[r²SCAN with HSE06 band edges] Al3BC3 (P6_3cm, hexagonal), C-site N (NC), site 6c at 0.33 0 0.02, in the growth that favours it most: midgap formation energy = 0.55 eV